Simulation summary

Compound, System, Theory, Substitutional energy [eV]
cadmium iodide (CdI₂), "Ga substitutional on Cd (Ga(Cd)) in a sheet, 1-in-12 replacement", PET-OMat-S (machine-learned potential), 0.97